First-principles data

Task: estimate the LAK ΔSCF on r2SCAN geometries result for an O atom (bonded to 1 H at 1.00 Å and 3 Al at 1.91 to 2.09 Å; bonded to the added H; 3.5 Å into the amorphous Al2O3 from the electrode's outer plane) at interstitial H (2.5 Å into the amorphous Al2O3 from the electrode's outer plane) in a stack of amorphous Al2O3 between TiN(001) electrodes with 5.2 more O per nm² (remark: atoms' shifts narrowly missed their lab check; one small model of the interface; the stack has a lower, rebuilt form; the shift's zero is unsure by a few tenths of an eV).
Answer: shift in the oxygen 1s core-electron binding energy from its mean between 3 and 5.5 Å from the metal in defect-free amorphous Al₂O₃ 1.16 eV

Q: What does r2SCAN ΔSCF give for an O atom (neighbours Ga at 1.85 Å (which has 4 O), Ga at 1.86 Å (4 O), Zn at 2.22 Å (4 O), Zn at 2.24 Å (4 O); 2.52 Å from the defect) at an O vacancy holding one H (charge +1; as H on metal; the missing O was bonded to 1 Ga and 3 Zn; nearest metals Ga at 1.7 Å, Zn at 2.1 Å, Zn at 2.1 Å, Zn at 2.3 Å and Ga at 3.0 Å) in amorphous In-Ga-Zn oxide (In:Ga:Zn = 1:3:2) (remark: not checked against measurements; a learned potential made the glass; without the cell's charged background, about 0.2 eV higher per unit of positive charge)?
A: The O 1s chemical shift in binding energy, referenced to the average of all O sites in the defect-free film is 0.61 eV.

Task: estimate the PBEsol ΔSCF on r2SCAN geometries result for Zr-site Be in monoclinic zirconia (charge -2, atom: O with 1 Be at 1.53 Å and 2 Zr at 2.07 to 2.13 Å, 1.5 Å from the defect) (remark: such values missed their lab check).
Answer: O 1s core-level shift relative to the same site in the perfect crystal -0.18 eV and O 1s core-level binding energy shift relative to the average over O sites in the perfect crystal -0.41 eV

Q: What does PBEsol ΔSCF on r2SCAN+rVV10 geometries give for an O atom (in CHO2; bonded to C, and to Zn of the surface) of reacted HCOOH (split into CHO2 (on Zn) and H (on O)) on fluorinated wurtzite ZnO(10-10), with 11.9 F per nm² (coverage 0.75 × 10¹⁴ cm⁻²) (remark: not checked against measurements; the surface is metastable, as it has a lower form; other products may be lower)?
A: The O 1s XPS chemical shift referenced to the O atom bonded to C in the free HCOOH molecule is -0.27 eV.

Q: What does HSE06 ΔSCF on r2SCAN geometries give for an O atom (neighbours In at 2.02 Å (which has 6 O), In at 2.15 Å (7 O), In at 2.16 Å (5 O), In at 2.30 Å (4 O); 3.28 Å from the defect) at an O vacancy holding one H (charge -1; as H on metal; the missing O was bonded to 3 In and 1 Ga; nearest metals In at 2.0 Å, Ga at 2.1 Å, In at 2.2 Å, In at 2.4 Å and Ga at 3.2 Å) in non-crystalline In-Ga oxide of metal composition In:Ga = 1:1 (remark: not checked against measurements; a learned potential made the glass; it may ionize in a larger cell; metals trap two of the electrons, and in HSE06 such forms are almost never as stable as charge +1; without the cell's charged background, about 0.2 eV higher per unit of positive charge)?
A: The O 1s chemical shift in binding energy, referenced to the average of all O sites in the defect-free film is -0.80 eV.

Q: What does PBEsol ΔSCF on r2SCAN+rVV10 geometries give for an O atom (bonded to O, and to Si of the surface; one of 2 alike) of intact adsorbed O3 on clean (010)-oriented NiSi surface (Pnma convention, b shorter than a and c) (coverage 0.89 × 10¹⁴ cm⁻²) (remark: not checked against measurements; the thin slab distorts; the surface is metastable, as it has a lower form; at best metastable, as a reacted form is lower)?
A: The O 1s binding energy shift relative to O bonded to O in gas-phase O₃, after adding the work function of the adsorbate-free surface is -5.64 eV.

Q: What does HSE06 ΔSCF on r2SCAN geometries give for O on C's site next to a vacancy of C in 4H-SiC in P63mc (4H polytype, charge +2, on the C site with 4 Si at 1.89 Å and the C site with 4 Si at 1.88 to 1.90 Å, atom: O with 3 Si at 1.83 to 1.86 Å, part of the defect) (remark: such values missed their lab check)?
A: The O 1s core-level shift with respect to O_C in the +2 charge state is -0.43 eV.

Q: What does PBEsol ΔSCF on HSE06 geometries give for an O atom (bonded to 2 Zr at 2.10 to 2.20 Å and 2 Hf at 2.28 to 2.42 Å; 2.1 Å from the defect's centre; 2.5 Å into the orthorhombic Hf0.5Zr0.5O2 from the interface) at an O vacancy (charge +2; 3.0 Å into the orthorhombic Hf0.5Zr0.5O2 from the interface) in a stack of o-Hf₀.₅Zr₀.₅O₂(100) on a-SiO₂ (remark: atoms' shifts narrowly missed their lab check; one small model of the interface; the alloy is an ordered stand-in)?
A: The O 1s binding energy shift with respect to the same atom without the defect is 0.33 eV, the O 1s initial-state shift referenced to the same atom without the defect is 0.49 eV and the final-state term of ΔE_B(O 1s) relative to the same atom in the defect-free model is -0.16 eV.